Simulation summary

intermetallic NaLi2LaBi2 (C2/m), neutral vacancy on the Li sublattice, 24-atom supercell, referenced to the pure elements; DFT (PBEsol); defect formation energy: 1.30 eV
Zr4SnSe5Te5 (P3m1), neutral vacancy on the Se sublattice (site 1 of 5), 45-atom supercell, referenced to the pure elements; r2SCAN+D3(BJ)-ATM; defect formation energy: 3.65 eV
intermetallic Au4Cu (I4/mmm), neutral antisite Au on the Cu sublattice, 25-atom cell, Au-rich growth conditions; r2SCAN meta-GGA; defect formation energy: 0.20 eV
BiSb5Se6Te3 (P1), neutral vacancy on the Sb sublattice (site 1 of 5), 30-atom supercell, referenced to the pure elements; PET-MAD-S 1.6+D3(BJ) (machine-learned potential); defect formation energy: 1.46 eV
zirconium zinc nitride (Zr3ZnN) (Cmcm), neutral vacancy on the Zr sublattice (15-fold site), 30-atom supercell, referenced to the pure elements; DFT-LDA (remark: doubtful: it includes the strain energy of another functional's geometry); defect formation energy: 4.11 eV
YScRhPt (P4mm), neutral Rh vacancy, 32-atom cell, from the pure elements; SevenNet-0 (machine-learned potential); defect formation energy: 2.00 eV
calcium manganese nitride (Ca3MnN3) (Cmcm), neutral vacancy on the N sublattice (6-fold site), 56-atom supercell, referenced to the pure elements; r2SCAN meta-GGA; defect formation energy: 3.67 eV
W3Mo5 (Im-3m), neutral C interstitial, 32-atom cell, W-rich; DFT (PBEsol); defect formation energy: 1.68 eV